r2SCAN meta-GGA gives a (1 1 0) slab of tetragonal NbAu2Ag (P4/mmm) (film thickness 8.1 Å) a γ_surf of 1.5 J/m2.
r2SCAN meta-GGA predicts that a (1 0 0) slab of tetragonal Pt4Cu3Sn (I4/mmm) (film thickness 4.0 Å) has a γ_surf of 1.7 J/m2.
DFT (PBEsol) gives a (0 0 1) slab of monoclinic LaBiO4 (C2/c) (film thickness 8.3 Å) a γ_surf of 1.0 J/m2.
DFT-LDA gives a (1 1 0) slab of tetragonal Pt2PdCu3 (P4/mmm) (film thickness 3.9 Å) (remark: doubtful: it includes the strain energy of another functional's geometry) a γ_surf of 2.5 J/m2.